Computed values

ordered Ta0.25Nb0.75S2 (#164) was studied in rVV10, where its volume equals 20 Å³/atom.